{"compound": "BLaNPt", "space_group": "P4/nmm", "method": "HSE06", "density of electronic states g(E) within roughly 0.2 eV on either side of the Fermi level [states/eV per atom]": 0.231}
{"compound": "BGa₄NP₄", "space_group": "Cm", "system": "(010) slab, 3.6 Å thin film", "method": "HSE03", "calculated electronic band gap [eV]": 2.44}